Crystal & Symmetry & Functional & Bulk modulus B0 [GPa] \\
\hline
TaW3Mo4 & Immm & PET-MAD-S 1.6 (machine-learned potential) & 200 \\
Zr3SiS8 & P-3m1 & rVV10 & 40 \\
Y4SnSbS2 & P2/m & PET-OMat-S (machine-learned potential) & 67 \\
Y8TeSeS6 & Immm & PET-MAD-S 1.6 (machine-learned potential) & 83 \\